Calculated properties

Within r²SCAN, a Ga atom (bonded to 4 O; 3.20 Å from the defect) at an O vacancy (charge 0; the missing O was bonded to 2 Ga and 1 Zn; nearest metals Ga at 1.5 Å, Ga at 1.6 Å, Zn at 2.4 Å, Zn at 3.1 Å and Ga at 3.2 Å) in gallium zinc oxide (amorphous, 2 Ga per 1 Zn) (remark: not checked against measurements; a learned potential made the glass; with the core hole its sign may differ) is found to have a Ga 1s XPS binding energy shift (initial-state approximation) referenced to the mean of all Ga sites in the defect-free film of 0.33 eV and a Ga 1s binding energy shift without final-state effects, relative to the same atom in the absence of the defect of -0.03 eV.
Within r²SCAN, a Ga atom (with a share of the trapped electrons; neighbours O at 1.90, 1.96 and 2.08 Å; nearest metal In at 2.66 Å; 1.69 Å from the defect) at an O vacancy holding one H (charge -1; as H on metal; the missing O was bonded to 1 In and 2 Ga; nearest metals Ga at 1.7 Å, In at 1.9 Å, Ga at 2.1 Å, Ga at 3.1 Å and Ga at 3.6 Å) in indium gallium oxide (amorphous, 1 In per 5 Ga) (remark: not checked against measurements; a learned potential made the glass; metals trap two of the electrons, and in HSE06 such forms are almost never as stable as charge +1; without the cell's charged background, about 0.2 eV higher per unit of positive charge; with the core hole its sign may differ) is found to have a Ga 1s XPS binding energy shift (initial-state approximation) referenced to the mean of all Ga sites in the defect-free film of 0.35 eV and a Ga 1s binding energy shift without final-state effects, relative to the same atom in the absence of the defect of -0.42 eV.
A Ga atom (bonded to 4 O; 3.11 Å from the defect) at interstitial H (charge -1; as H on metal; nearest metals Zn at 1.6 Å, Zn at 1.8 Å, Ga at 3.1 Å, Ga at 3.2 Å and Zn at 3.3 Å) in gallium zinc oxide (amorphous, 1 Ga per 1 Zn) was studied in r²SCAN (remark: not checked against measurements; a learned potential made the glass; usually not the lowest form at this charge; without the cell's charged background, about 0.2 eV higher per unit of positive charge; with the core hole its sign may differ), where its Ga 1s XPS binding energy shift (initial-state approximation) referenced to the mean of all Ga sites in the defect-free film equals -0.22 eV and its Ga 1s binding energy shift without final-state effects, relative to the same atom in the absence of the defect equals 0.07 eV.
A Ga atom (bonded to 5 O; 2.59 Å from the defect) at an O vacancy (charge +2; the missing O was bonded to 3 Ga; nearest metals Ga at 2.6 Å, Ga at 2.7 Å, Ga at 2.8 Å, Ga at 3.0 Å and Ga at 3.4 Å) in gallium zinc oxide (amorphous, 5 Ga per 1 Zn) was studied in r²SCAN (remark: not checked against measurements; a learned potential made the glass; without the cell's charged background, about 0.2 eV higher per unit of positive charge; with the core hole its sign may differ), where its Ga 1s XPS binding energy shift (initial-state approximation) referenced to the mean of all Ga sites in the defect-free film equals 0.55 eV and its Ga 1s binding energy shift without final-state effects, relative to the same atom in the absence of the defect equals 0.23 eV.